tetragonal As1 In4 P1 Sb2 (P4̄m2), point defect Sn_Sb, 1-in-8 replacement by DFT (LDA) (remark: doubtful: it includes the strain energy of another functional's geometry) => substitution energy E_sub 0.69 eV
monoclinic Mo1 Nb1 W5 (Cm) by DFT (PBEsol) => mean density of states in a window of roughly ±0.4 eV centred on E_F 0.438 states/eV per atom, mixing energy relative to NbMo₆ and NbW₆ in the R3̄m structure -2.580 meV atom⁻¹
Ba4LaSn3O12 (Im-3m) by DFT (PBEsol) => a-axis lattice constant 8.503 angstrom
monoclinic N6 Sc5 Zr1 (C2/m), point defect O_N (site 2 of 2), 1-in-18 replacement by DFT (r2SCAN) => a-axis lattice constant 5.522 angstrom, b 9.563 angstrom, length of lattice vector c 5.518 angstrom, doped-site bond distance d_avg, averaged over the 6 nearest neighbours 2.293 angstrom, change in cell volume per atom -0.171 %
orthorhombic Fe8 Pd3 V1 (Pmmm) by DFT (r2SCAN) (remark: doubtful) => mean density of states in a window of roughly ±0.4 eV centred on E_F 0.809 states/eV per atom, electron spin polarization in an energy window around E_F -69.40 %, highest spin magnetic moment among all atomic sites 2.985 μB
tetragonal La2 Mn3 P4 Rh1 (P4̄m2), point defect Cu_Mn (site 3 of 3), 1-in-9 replacement by optB88-vdW (remark: doubtful: it includes the strain energy of another functional's geometry) => substitution energy E_sub 2.29 eV
Ta3Mo5 (P4/mmm), neutral Mo vacancy (next to 2 Mo and 6 Ta), 32-atom cell, Ta-rich by MACE-MPA-0 (machine-learned potential) => formation energy 2.88 eV
SnPt3SSe7 (P3m1) by rVV10 => mean density of states in a window of roughly ±0.4 eV centred on E_F 0.237 states/eV per atom
(1 1 0) monoclinic Ge4 Nb1 Ta1 surface (C2/m), 9.4 Å thin film by DFT (r2SCAN) => average nearest-neighbour interatomic distance 2.682 angstrom, slab thickness between the outermost nuclei 8.148 angstrom, minimum distance between any two atoms 2.613 angstrom
(1 1 0) cubic Al1 Co1 Li1 Ta1 surface (F4̄3m), 12.5 Å thin film by DFT (LDA) => workfunction 3.63 eV
(0 0 1) tetragonal Cu1 Mg1 P1 surface (P4/nmm), 6.1 Å thin film by LAK => computed band gap E_g 0.64 eV
B5P2AsSb2 (R3m), (11-20) surface, 3.4 Å film by hybrid DFT (HSE06) => computed band gap E_g 2.02 eV